Calculated properties

compound; system; theory; remark; result
the reaction SiH4* → SiH3* + H* on Mo(110) precovered with 3.6 Br per nm²; 1.12 nm² cell; rev-vdW-DF2; "this method missed its lab check on clean surfaces' barriers; an adsorbed state may be short-lived"; reverse activation energy relative to the separately adsorbed products 0.57 eV
reaction Ru(chd)(CO)3* → Ru(cyclo[CH2CHCHCHCHCH])(CO)3* + H* on Ru(0001) precovered with 10.1 O per nm²; 1.59 nm² cell, chd: 1,3-cyclohexadiene; RPBE//rev-vdW-DF2; the top lies below the separated reactants or products; "reverse activation energy relative to the separately adsorbed products -0.28 eV; energy of the activated complex relative to the reactant in the gas phase 0.94 eV"